First-principles data

Crystal	Symmetry	Functional	Remark	Energy of mixing ΔE_mix (reference states: Sr2NiCuP2 and Sr2PtCuP2, both in space group P-6m2) [meV/atom]
orthorhombic Sr4NiPtCu2P4	No. 44	DFT (LDA)	doubtful: it includes the strain energy of another functional's geometry	-6.908